formula  symmetry  system  experimental value  theory  remark  result
Sr3Al2As4(100) surface  C2/c, monoclinic  -  -  r2SCAN+rVV10  -  surface energy per unit area 0.75 J/m^2
Rb2TiO3  Cmce  -  -  r2SCAN  -  electron polaron level depth (E_CBM − ε_pol) 1.67 eV; energy gain on self-trapping of an excess electron 0.60 eV; depth of the self-trapped electron level on Ti 1.67 eV
Ti6Ge5(101) surface  Ibam, orthorhombic  -  -  r2SCAN  -  surface energy per unit area 1.71 J/m^2
HfMoAl(111) surface  Cmcm, orthorhombic  -  -  r2SCAN  -  surface energy per unit area 2.37 J/m^2
Sr6Si2O  P21/c  -  -  HSE06  -  calculated Eg (direct) 0.64 eV; calculated band gap including spin-orbit coupling 0.57 eV
Ba3Pd2Bi7  Cmmm, orthorhombic  -  -  r2SCAN+rVV10  -  calculated bandgap energy 0.00 eV
Rh2Zn3Sn2(10-10) surface  P63/mmc, hexagonal  -  -  r2SCAN  -  work function φ 4.27 eV
Zr2N  P42/mnm, tetragonal  -  -  r2SCAN  -  mass density 6.74 g/cm^3; ΔE vs. competing phases -35 meV/atom; cohesive energy 6.76 eV atom⁻¹; density of states at the Fermi energy 0.44 per eV per atom
Fe3Rh4Si  R-3m  (11-20) surface  -  learned potential, on a structure that it relaxed and DFT didn't  -  C adsorption energy from a machine-learned potential (geometry optimized with that potential, not DFT) 2.04 eV; O adsorption energy from a machine-learned potential (geometry optimized with that potential, not DFT) -0.38 eV; MLIP-predicted adsorption energy difference (C minus O) at the MLIP-optimized geometry without DFT reoptimization 2.41 eV
Ta2Co3Si(10-13) surface  P63/mmc, hexagonal  -  -  r2SCAN  -  surface energy per unit area 2.85 J/m^2
BaBe2N2  I4/mcm, tetragonal  -  -  HSE06  -  calculated Eg (direct) 2.36 eV; calculated band gap including spin-orbit coupling 2.31 eV
Gd3Ni7B2  P63/mmc  (10-12) surface  -  r2SCAN  -  surface energy per unit area 1.77 J/m^2
Sc4SbTe4  I4/m, tetragonal  -  -  r2SCAN+rVV10  -  modulus of rigidity 36 GPa; tensile modulus 87 GPa
ThSnGe  Cmcm  -  -  r2SCAN+rVV10  -  mass density 9.19 g/cm^3; ΔE vs. competing phases -30 meV/atom; cohesive energy 5.31 eV atom⁻¹; density of states at the Fermi energy 0.32 per eV per atom
Hg2CdZnS4  I-4  (110) surface  -  HSE06, as a correction to r2SCAN+rVV10  -  HSE06 ionization potential of the most stable surface 6.39 eV; depth of the HSE06 conduction band minimum below the vacuum level 4.89 eV
spinel ZnSc2O4  -  -  -  HSE06  -  calculated bandgap energy 4.91 eV
Sr6MnO8  Fm-3m, cubic  -  -  r2SCAN  -  maximum local magnetic moment 2.69 μB; volume magnetization μ0M 0.00 T; ferromagnetic stabilization energy relative to the lowest competing magnetic order -1 meV per magnetic atom
Mn3Pt12In  P4/mmm  -  -  r2SCAN  -  mass density 17.83 g/cm^3; ΔE vs. competing phases 3 meV/atom; cohesive energy 5.51 eV atom⁻¹; density of states at the Fermi energy 0.75 per eV per atom
GaTiTaO6  P42nm, tetragonal  -  -  G0W0 with spin-orbit coupling  -  calculated bandgap energy 3.75 eV
Si23CSe48  C2, monoclinic  -  -  rev-vdW-DF2  -  enthalpy of formation -0.32 eV atom⁻¹
AlHf3N2  P63/mmc, hexagonal  V_N^{0} defect, N-rich  -  r2SCAN  -  formation energy E_f 4.01 eV
Ti3MoIr(010) surface  Cmcm, orthorhombic  -  -  r2SCAN  -  surface energy per unit area 1.82 J/m^2
Ti5GeSi2(103) surface  I4/mcm, tetragonal  -  -  r2SCAN  -  surface energy per unit area 2.14 J/m^2
Pd4Cu(105) surface  I4/mmm, tetragonal  -  -  the study of adsorption in HSE06+D4 (starting from r2SCAN's structures)  -  hydrogen adsorption energy E_ads at the HSE06-D4 level -0.79 eV; E_ads of CO (HSE06+D4) -2.18 eV; hydrogen adsorption energy minus CO adsorption energy from HSE06 with the D4 dispersion correction 1.39 eV
Zn2GeO4  R-3  -  -  r2SCAN  with most of the surface rearranged  elongation of the Wulff shape 1.18; Wulff shape flatness 1; surface area fraction of the dominant form on the equilibrium crystal shape 38 %; area-averaged γ of the equilibrium crystal shape (ECS) 1.08 J/m^2; formation energy ΔEf for a 5 nm crystallite -1.631 eV atom⁻¹; equilibrium morphology sphericity 0.94
Mg5Ni9P7  P-6, hexagonal  -  -  r2SCAN  -  V/N 12.8 Å³/atom
Ca4Pd3Cu  Pmm2, orthorhombic  N_i defect  -  r2SCAN  sensitive to the k-mesh  N–host binding energy for a single guest atom 0.53 eV
ScAuAl  P-62c, hexagonal  -  -  r2SCAN  -  magnetic moment 0.00 μB per atom
Hf5BN4  I4/m  -  -  r2SCAN  -  V/N 12.0 Å³/atom
NiAs-type MnAs  -  -  density = 6.17 g/cm³ (powder, 293 K)  OFR2  -  mass density 6.81 g/cm^3; density of states at the Fermi energy 0.57 per eV per atom
MgC2Se2O6F6  R-3  -  -  HSE06+D3  -  calculated bandgap energy 6.39 eV
Zn(N3)2  C2, monoclinic  -  -  HSE06  -  calculated bandgap energy 5.25 eV